First-principles data

formula & system & theory & remark & electron SBH at the interface on the tail side of the polarization vector [eV] & electron Schottky barrier height with polarization pointing toward the interface [eV] & hole Schottky barrier height with polarization pointing away from the interface [eV] & hole injection barrier at the electrode to which the polarization points [eV] \\
\hline
short-circuited TiN(111)/HfO₂(001)/TiN(111) capacitor with a polar Pca2_1 film and Ti-terminated electrodes & 8 cation planes thick, rock-salt TiN strained to fit the film, abrupt single-domain model, polarization counted from cubic fluorite, with 1/2 O removed and 1/2 F added for each outermost cation at its top interface, polarized toward the top interface & RPBE on r²SCAN+rVV10 geometries & the same calculation in HSE06 missed its lab check & 1.02 & 0.92 & 3.53 & 3.64 \\
P4mm KNbO₃(001) slab between two LaO-terminated LaNiO₃(001) electrodes held at the same potential & 17 cation planes thick, ending in NbO2, cubic perovskite LaNiO3 strained to fit the film, started as one domain, polarity named as it started & PBEsol on r²SCAN+rVV10 geometries & the same calculation in HSE06 missed its lab check; the film split into two opposed domains, so its polarization and field are only means; sensitive to the k-mesh; carriers spilled into the film in r2SCAN+rVV10, so barriers and fields reflect a pinned band edge, not the interface; rough, as the potential in the film isn't linear & -0.36 & -0.40 & 1.89 & 1.94 \\
a shorted capacitor of polar (Pca21) Hf0.5Zr0.5O2 (111) between Pt(111) electrodes & 6 cation planes thick, ordered alloy, fcc Pt strained to fit the film, abrupt single-domain model, polarization counted from cubic fluorite, with 1/2 O added and 1/2 H added for each outermost cation at its top interface, polarized toward the top interface & PBEsol with a finer k-mesh on r²SCAN+rVV10 geometries & the same calculation in HSE06 missed its lab check; an electrode reconstructed & 2.19 & 2.43 & 1.83 & 1.58 \\
a shorted capacitor of tetragonal (P4mm) KNbO3 (001) between VN(001) electrodes & 16 cation planes thick, ending in NbO2 below and KO above, rock-salt VN strained to fit the film, started as one domain, polarized away from the top interface & spin-polarized r²SCAN+rVV10 on geometries relaxed without spin & the same calculation in HSE06 missed its lab check; sensitive to the k-mesh; carriers spilled into the film in r2SCAN+rVV10, so barriers and fields reflect a pinned band edge, not the interface & -0.48 & -0.27 & 2.46 & 2.26 \\
short-circuited TiN(111)/Hf₀.₅Zr₀.₅O₂(001)/TiN(111) capacitor with a polar Pca2_1 film and Ti-terminated electrodes & 8 cation planes thick, ordered alloy, rock-salt TiN strained to fit the film, abrupt single-domain model, polarization counted from cubic fluorite, with Ta in place of all the outermost cations and 1/2 O added for each outermost cation at its top interface, polarized away from the top interface & LDA on r²SCAN+rVV10 geometries & the same calculation in HSE06 missed its lab check; the film became distorted at an interface & 1.12 & 0.26 & 2.83 & 3.69 \\
short-circuited IrO₂(100)/Hf₀.₅Zr₀.₅O₂(001)/IrO₂(100) capacitor with a polar Pca2_1 film and O-terminated electrodes & 8 cation planes thick, ordered alloy, rutile IrO2 strained to fit the film, abrupt single-domain model, polarization counted from cubic fluorite, with 1 O added for each outermost cation at its top interface, polarized away from the top interface & PBEsol on r²SCAN+rVV10 geometries & the same calculation in HSE06 missed its lab check; the film became distorted at an interface & 3.34 & 1.46 & 0.71 & 2.59 \\
shorted capacitor of wurtzite Al0.67Sc0.33N (0001) on Al(111) and under Ru(0001) & 8 cation planes thick, ordered alloy with zigzag chains of the rarer cation, fcc Al and hcp Ru strained to fit the film, abrupt single-domain model, polarized away from the top interface & PBEsol with a finer k-mesh on r²SCAN+rVV10 geometries & the same calculation in HSE06 missed its lab check & 1.06 & 0.77 & 1.65 & 1.95 \\
a shorted capacitor of tetragonal (P4mm) PbZr0.5Ti0.5O3 (001) between V(001) electrodes & 17 cation planes thick, ending in (Zr,Ti)O2, ordered alloy, bcc V strained to fit the film, abrupt single-domain model & HSE06 band edges on the r²SCAN+rVV10 line-up & this method missed its lab check; the electrode is strained by up to 5.3%; carriers spilled into the film in r2SCAN+rVV10, so barriers and fields reflect a pinned band edge, not the interface; electrons in the film probably pin an interface's barrier & 0.35 & 0.10 & 3.17 & 3.42 \\
short-circuited RuO₂(100)/Hf₀.₅Zr₀.₅O₂(001)/RuO₂(100) capacitor with a polar Pca2_1 film and O-terminated electrodes & 8 cation planes thick, ordered alloy, rutile RuO2 strained to fit the film, abrupt single-domain model, polarization counted from cubic fluorite, with 1/2 O added and 1/2 H added for each outermost cation at its top interface, polarized away from the top interface & spin-polarized r²SCAN+rVV10 on geometries relaxed without spin & the same calculation in HSE06 missed its lab check; sensitive to spin; the film became distorted at an interface & 3.82 & 2.07 & 0.79 & 2.54 \\
Mo(110)/w-Al₀.₆₇Sc₀.₃₃N(0001)/Mo(110) capacitor in short circuit & 8 cation planes thick, ordered alloy with zigzag chains of the rarer cation, bcc Mo strained to fit the film, abrupt single-domain model, with Nb in place of the metal of the electrode's first plane at its top interface, polarized away from the top interface & HSE06 band edges on the r²SCAN+rVV10 line-up & this method missed its lab check & 1.02 & 1.80 & 3.25 & 2.47 \\
a shorted capacitor of wurtzite Al0.86Sc0.14N (0001) between N-ended MoN(0001) electrodes & 8 cation planes thick, ordered alloy with zigzag chains of the rarer cation, NiAs-type MoN strained to fit the film, abrupt single-domain model & PBEsol with a finer k-mesh on r²SCAN+rVV10 geometries & the same calculation in HSE06 missed its lab check; an electrode reconstructed; sensitive to spin & 2.34 & 3.03 & 1.08 & 0.38 \\
shorted capacitor of polar (Pca21) Hf0.5Zr0.5O2 (001) on Ti-ended TiN(111) and under Al(111) & 8 cation planes thick, ordered alloy, rock-salt TiN and fcc Al strained to fit the film, abrupt single-domain model, polarization counted from cubic fluorite, polarized toward the top interface & PBEsol on r²SCAN+rVV10 geometries & the same calculation in HSE06 missed its lab check; the top electrode is strained by up to 6.9%; an electrode reconstructed & 0.85 & 1.51 & 3.21 & 2.55 \\
capacitor at V = 0 (film: wurtzite Al₀.₆₇Sc₀.₃₃N (0001), both electrodes: TiN (111) with Ti termination) & 8 cation planes thick, ordered alloy with zigzag chains of the rarer cation, rock-salt TiN strained to fit the film, abrupt single-domain model, with 1/3 H added for each outermost cation at its top interface, polarized away from the top interface & HSE06 band edges on the r²SCAN+rVV10 line-up & this method missed its lab check; the electrode is strained by up to 5.6% & 1.10 & 2.13 & 3.23 & 2.20 \\
shorted capacitor of wurtzite Al0.67Sc0.33N (0001) on Pt(111) and under Hf-ended HfN(111) & 8 cation planes thick, ordered alloy with zigzag chains of the rarer cation, fcc Pt and rock-salt HfN strained to fit the film, abrupt single-domain model, polarized away from the top interface & TASK on r²SCAN+rVV10 geometries & the same calculation in HSE06 missed its lab check & 1.17 & 2.75 & 2.87 & 1.30 \\
ferroelectric Pca2_1 ZrO₂(111) film sandwiched between Ru(0001) electrodes under short-circuit conditions & 6 cation planes thick, hcp Ru strained to fit the film, abrupt single-domain model, polarization counted from cubic fluorite, with 1/2 N added for each outermost cation at its top interface, polarized away from the top interface & r²SCAN+rVV10 & the same calculation in HSE06 missed its lab check & 1.91 & 1.88 & 2.47 & 2.50 \\
a shorted capacitor of polar (Pca21) Hf0.5Zr0.5O2 (001) between Mo(110) electrodes & 8 cation planes thick, ordered alloy, bcc Mo strained to fit the film, abrupt single-domain model, polarization counted from cubic fluorite, with Ru in place of the metal of the electrode's first plane at its top interface, polarized away from the top interface & LDA on r²SCAN+rVV10 geometries & the same calculation in HSE06 missed its lab check & 1.57 & 1.20 & 2.40 & 2.77 \\
a shorted capacitor of tetragonal (P4mm) BaTiO3 (001) between IrO2-ended SrIrO3(001) electrodes & 17 cation planes thick, ending in BaO, cubic perovskite SrIrO3 strained to fit the film, abrupt single-domain model & self-consistent HSE06 on r²SCAN+rVV10 geometries & the same calculation in HSE06 missed its lab check; a band edge is near the Fermi level in r2SCAN+rVV10, so carriers may spill into the film; a hybrid is unreliable in the metal & 1.78 & 1.05 & 1.52 & 2.26 \\
short-circuited capacitor of tetragonal P4mm PbTiO₃ (001) between a SrO-terminated SrRuO₃(001) bottom electrode and an Al(001) top electrode & 17 cation planes, TiO₂-terminated, cubic perovskite SrRuO₃ and fcc Al electrodes strained to the film, abrupt single-domain model, P down after spontaneous switching from P up & PBEsol with a finer k-mesh on r²SCAN+rVV10 geometries & the same calculation in HSE06 missed its lab check; an electrode reconstructed; carriers spilled into the film in r2SCAN+rVV10, so barriers and fields reflect a pinned band edge, not the interface & -0.10 & -0.13 & 1.75 & 1.78 \\
wurtzite Al₀.₇₅Y₀.₂₅N(0001) sandwiched between short-circuited Hf(0001) electrodes & thickness: 8 cation planes, alloy ordering: zigzag chains of the minority cation, electrodes: hcp Hf strained to the film, domain state: single & r²SCAN+rVV10 & the same calculation in HSE06 missed its lab check; the electrode is strained by up to 5.0%; an interface reacted & 0.42 & 0.96 & 2.88 & 2.33 \\
Pt(111)/w-AlN(0001)/Pt(111) capacitor in short circuit & 8 cation planes thick, fcc Pt strained to fit the film, single domain, with 1/3 F added for each outermost cation at its top interface, polarized toward the top interface & RPBE on r²SCAN+rVV10 geometries & the same calculation in HSE06 missed its lab check; an electrode reconstructed & 3.01 & 2.47 & 1.31 & 1.85 \\
a shorted capacitor of tetragonal (P4mm) PbTiO3 (001) between Cr(001) electrodes & 16 cation planes thick, ending in TiO2 below and PbO above, bcc Cr strained to fit the film, abrupt single-domain model, polarized away from the top interface & PBEsol with a finer k-mesh on r²SCAN+rVV10 geometries & the same calculation in HSE06 missed its lab check; sensitive to the k-mesh; carriers spilled into the film in r2SCAN+rVV10, so barriers and fields reflect a pinned band edge, not the interface & -0.04 & -0.19 & 1.71 & 1.87 \\
a shorted capacitor of polar (Pca21) Hf0.5Zr0.5O2 (001) between RuAl(110) electrodes & 8 cation planes thick, ordered alloy, CsCl-type RuAl strained to fit the film, abrupt single-domain model, polarization counted from cubic fluorite, with 1/2 O removed and 1/2 F added for each outermost cation at its top interface, polarized toward the top interface & spin-polarized r²SCAN+rVV10 on geometries relaxed without spin & the same calculation in HSE06 missed its lab check & 1.69 & 2.26 & 2.93 & 2.36 \\
a shorted capacitor of polar (Pca21) Hf0.5Zr0.5O2 (001) between Cr(110) electrodes & 8 cation planes thick, ordered alloy, bcc Cr strained to fit the film, abrupt single-domain model, polarization counted from cubic fluorite & PBEsol with a finer k-mesh on r²SCAN+rVV10 geometries & the same calculation in HSE06 missed its lab check; the electrode is strained by up to 5.4% & 1.40 & 1.69 & 2.65 & 2.36 \\
FE PbZr₀.₅Ti₀.₅O₃ (tetragonal, P4mm, (001) orientation) contacted on both sides by VN(001) electrodes shorted together & 17 cation planes thick, ending in (Zr,Ti)O2, ordered alloy, rock-salt VN strained to fit the film, abrupt single-domain model & PBEsol with a finer k-mesh on r²SCAN+rVV10 geometries & the same calculation in HSE06 missed its lab check; sensitive to spin; carriers spilled into the film in r2SCAN+rVV10, so barriers and fields reflect a pinned band edge, not the interface & 0.40 & -0.20 & 2.00 & 2.60 \\
ferroelectric Pca2_1 Hf₀.₅Zr₀.₅O₂(001) film sandwiched between W(110) electrodes under short-circuit conditions & 8 cation planes, ordered alloy, bcc W strained to fit the film, single-domain abrupt model, P vs cubic fluorite, top-interface electrode layer of Mo instead of W, P↓ away from the top & r²SCAN+rVV10 & the same calculation in HSE06 missed its lab check & 1.63 & 2.04 & 2.99 & 2.58 \\
short-circuited capacitor of tetragonal P4mm PbTiO₃ (001) between a SrO-terminated SrRuO₃(001) bottom electrode and an Ag(001) top electrode & 17 cation planes, TiO₂-terminated, cubic perovskite SrRuO₃ and fcc Ag electrodes strained to the film, abrupt single-domain model, P down after spontaneous switching from P up & LDA on r²SCAN+rVV10 geometries & the same calculation in HSE06 missed its lab check; the top electrode is strained by up to 5.0%; sensitive to the k-mesh; carriers spilled into the film in r2SCAN+rVV10, so barriers and fields reflect a pinned band edge, not the interface & 0.71 & -0.32 & 0.87 & 1.89 \\